Calculated properties

According to r2SCAN+rVV10, polar orthorhombic HfO$_{2}$ (space group 29) with a cation-site Ce fraction of 12.5% (on a (001) polar-phase template at -2% epitaxial strain, in its own energetically favored orientation, one Hf$_{28}$Ce$_{4}$O$_{64}$ quasirandom configuration) has an average effective coordination number of Ce of 6.7, an average bond length l$_{av}$ of Ce of 2.264 Å, an average effective coordination number of Hf of 6.7, an average bond length l$_{av}$ of Hf of 2.132 Å, an average effective coordination number of O of 3.4 and an average bond length l$_{av}$ of O of 2.143 Å.